First-principles data

According to DFT (PBEsol), a Li<sub>Cu</sub> center in GeCu<sub>2</sub>O<sub>4</sub> in Fddd (1 in every 8 substituted) has a unit-cell parameter a of 7.847 angstrom, a b lattice parameter of 7.845 angstrom, a lattice parameter c of 9.634 angstrom, an average nearest-neighbor distance at the 4-coordinate dopant site of 1.974 angstrom and a per-atom volume change ΔV/V<sub>0</sub> of -2.596 %.
According to DFT (PBE), the (010) ZrTi<sub>2</sub>N<sub>3</sub> surface in Immm (t<sub>film</sub> = 6.5 Å) (remark: doubtful: it includes the strain energy of another functional's geometry) has a surface energy of 1.19 J/m².
According to DFT (PBEsol), SnIrO<sub>4</sub> in I4<sub>1</sub>md has a formation energy of -1.26 eV per atom.
According to HSEsol, ferroelectric caesium dihydrogen phosphate has a computed widest band gap in the vicinity of the Fermi level of 6.980 eV and a computed E<sub>gap</sub> (HOMO-LUMO) of 6.980 eV.
According to DFT (PBE), a Va<sub>Ge</sub><sup>0</sup> center (3-fold site) in Ge<sub>4</sub>TeSe<sub>3</sub> in R3m (32-atom cell, chemical potentials of the pure elements) (remark: doubtful: it includes the strain energy of another functional's geometry) has a defect formation enthalpy ΔH<sub>f</sub> of 0.25 eV.
At the DFT (PBE) level, the (10-10) surface of AgAl in P-3m1 (5.1 Å film) shows a surface energy of 0.65 J/m².
At the DFT (PBEsol) level, an Al<sub>Ge</sub> center (site 2 of 2) in HfZrGe<sub>2</sub>O<sub>8</sub> in I-4 (1 in every 4 substituted) shows an energy of substitution of -1.12 eV.
According to DFT (PBEsol), the (010) W<sub>3</sub>Ge<sub>2</sub>Si<sub>4</sub> surface in Fmm2 (t<sub>film</sub> = 13.9 Å) (remark: doubtful: it includes the strain energy of another functional's geometry) has a surface energy of 2.13 J/m².
At the DFT (r2SCAN) level, the (001) MoCrSi<sub>2</sub> surface in P2<sub>1</sub> (t<sub>film</sub> = 4.7 Å) shows a workfunction of 4.07 eV.
According to DFT (PBEsol), the (100) SnGe surface in C2/m (t<sub>film</sub> = 10.7 Å) has a computed band gap E<sub>g</sub> of 0.00 eV.
At the PET-MAD-S 1.6 (machine-learned potential) level, In2CTe in R3m shows an elastic stiffness coefficient c<sub>44</sub> of 15.57 GPa.
According to r2SCAN+D3(BJ)-ATM, a two-dimensional structure of Ti<sub>2</sub>Sn<sub>2</sub>S<sub>4</sub>TeSe<sub>3</sub> has a formation energy of -0.80 eV per atom.